Calculated properties

Compound & Space group & Functional & Result \\
\hline
NbTiZrHf & P4mm & r2SCAN & principal component of the electric field gradient at the niobium site 5.53 ×10²¹ V/m²; niobium electric field gradient (EFG) asymmetry parameter 0.00; magnitude of the Nb quadrupole coupling constant 42.8 MHz; highest nuclear quadrupole resonance frequency of niobium 7.13 MHz \\
zirconium digermanide (ZrGe$_2$) & Cmcm & r2SCAN & principal component of the electric field gradient at the zirconium site -1.70 ×10²¹ V/m²; zirconium electric field gradient (EFG) asymmetry parameter 0.32; magnitude of the Zr quadrupole coupling constant 7.24 MHz; highest nuclear quadrupole resonance frequency of zirconium 2.13 MHz \\
PtRhGe$_2$ & P2$_1$/m & r2SCAN & principal component of the electric field gradient at the rhodium site 3.68 ×10²¹ V/m²; rhodium electric field gradient (EFG) asymmetry parameter 0.91 \\
Pd2Pt3Cu3 & C2/m & r2SCAN & principal component of the electric field gradient at the palladium site 1.37 ×10²¹ V/m²; palladium electric field gradient (EFG) asymmetry parameter 0.81; magnitude of the Pd quadrupole coupling constant 21.8 MHz; highest nuclear quadrupole resonance frequency of palladium 5.95 MHz \\
VMg$_2$N$_3$ & C2/c & r2SCAN & principal component of the electric field gradient at the magnesium site -0.092 ×10²¹ V/m²; magnesium electric field gradient (EFG) asymmetry parameter 0.54; magnitude of the Mg quadrupole coupling constant 0.442 MHz; highest nuclear quadrupole resonance frequency of magnesium 0.126 MHz; principal component of the electric field gradient at the vanadium site 7.52 ×10²¹ V/m²; vanadium electric field gradient (EFG) asymmetry parameter 0.01 \\
RhRb$_3$F$_6$ & C2/m & r2SCAN & principal component of the electric field gradient at the rhodium site 0.39 ×10²¹ V/m²; rhodium electric field gradient (EFG) asymmetry parameter 0.39 \\
Ag$_2$TlPO$_4$ & I222 & r2SCAN & principal component of the electric field gradient at the oxygen site 7.92 ×10²¹ V/m²; oxygen electric field gradient (EFG) asymmetry parameter 0.61; magnitude of the O quadrupole coupling constant 4.90 MHz; highest nuclear quadrupole resonance frequency of oxygen 1.38 MHz \\
In$_5$ZnSc$_6$ & Cmmm & r2SCAN & principal component of the electric field gradient at the zinc site -3.80 ×10²¹ V/m²; zinc electric field gradient (EFG) asymmetry parameter 0.02; magnitude of the Zn quadrupole coupling constant 11.2 MHz; highest nuclear quadrupole resonance frequency of zinc 3.36 MHz \\